DFT results

Calculations on F on O's site in amorphous In-Zn oxide (In:Zn = 1:2) (at an O site originally bonded to Zn at 1.88 Å, Zn at 1.92 Å, Zn at 1.94 Å, Zn at 2.12 Å) with HISS (remark: a learned potential made the glass; not checked against measurements; one site in one model) yield a Fermi level, counted upwards from the conduction band minimum, at which the ion takes two electrons and parts into a neutral O vacancy and a distant ion (charge +1) of 0.42 eV. With HSE06 (relaxed in HSE06), we obtain for amorphous InGaZnO₄ with one O atom replaced by F (O site with d(O–Zn) = 1.91 Å and d(O–In) = 2.09, 2.18, 2.27 Å in the defect-free cell) (remark: a learned potential made the glass; not checked against measurements; one site in one model) a Fermi level, counted upwards from the conduction band minimum, at which the ion takes two electrons and parts into a neutral O vacancy and a distant ion (charge +1) of 0.20 eV.